Ba4TeSeH4 (Cmmm) / LDA+SOC (remark: doubtful: it includes the strain energy of another functional's geometry) / energy of mixing from Ba2TeH2 and Ba2SeH2 in the I4/mmm structure 11.97 meV/atom